Calculated properties

| Compound | Functional | Remark | Static relative permittivity |
|---|---|---|---|
| glassy 84.6SiO₂·9.9Al₂O₃·5.5BaO | r2SCAN | a learned potential made the glass | 4.89 |
| glassy Si₀.₉₁Mg₀.₀₉O₀.₉₉₅N₀.₆₁ | r2SCAN | a learned potential made the glass | 6.24 |
| amorphous Sn65Zn35 oxide | r2SCAN | a learned potential made the glass | 14.4 |
| glassy 53.8SnO₂·29GeO₂·7.5Ga₂O₃·9.7HfO₂ | r2SCAN | a learned potential made the glass | 13.6 |
| glassy Hf₀.₅₉Si₀.₂₂Al₀.₁₉O₁.₂₄₈N₀.₄₃₈ | r2SCAN | a learned potential made the glass | 16.1 |
| glassy Ge₁₆Sb₂₃Se₆₁ | r2SCAN | a learned potential made the glass | 15.5 |
| glassy Si₀.₇₉Al₀.₂₁O₀.₇₄N₀.₇₇ | r2SCAN | a learned potential made the glass | 6.82 |
| glassy 47.5SiO₂·39.5TiO₂·13Ta₂O₅ | r2SCAN | a learned potential made the glass | 10.5 |
| glassy 44.9Nb₂O₅·42.1La₂O₃·13.1SiO₂ | r2SCAN | a learned potential made the glass | 19.3 |
| glassy Ge₃₁Te₁₅S₅₄ | r2SCAN | a learned potential made the glass | 7.92 |
| glassy 39ZnO·27HfO₂·22SnO₂·12ZrO₂ | r2SCAN | a learned potential made the glass | 16.7 |
| glassy 75Al₂O₃·25Sc₂O₃ | r2SCAN | a learned potential made the glass | 11.7 |
| glassy Ge₂₇As₂₂Se₂₇S₂₄ | r2SCAN | a learned potential made the glass | 10.8 |
| amorphous In39Si26Sn26Ga9 oxide | r2SCAN | a learned potential made the glass | 11.7 |
| glassy 66.3SiO₂·30.1SrO·3.6Al₂O₃ | r2SCAN | a learned potential made the glass | 6.81 |
| amorphous Ta84Nb16 oxide | r2SCAN | a learned potential made the glass | 22.1 |
| glassy Si₀.₉₅Sr₀.₀₅O₀.₈₁₈N₀.₇₅₅ | r2SCAN | a learned potential made the glass | 6.57 |
| amorphous Hf67Y33 oxynitride with 22% N | r2SCAN | a learned potential made the glass | 20.3 |
| amorphous Ta31Hf28Ti21Ge20 oxide | r2SCAN | a learned potential made the glass | 16.3 |
| glassy 74SiO₂·26BaO | r2SCAN | a learned potential made the glass | 6.95 |
| amorphous As39Sb17In13S31 | r2SCAN | a learned potential made the glass | 20.9 |
| glassy Al₀.₇₂Sr₀.₁₇Ca₀.₁₁O₁.₁₂₉N₀.₁₅₄ | r2SCAN | a learned potential made the glass | 9.64 |
| amorphous Zr72La18Sc10 oxide | r2SCAN | a learned potential made the glass | 24.0 |
| glassy Si₀.₄₉Ca₀.₂₉Al₀.₂₂O₀.₉₂N₀.₄₅₃ | r2SCAN | a learned potential made the glass | 9.53 |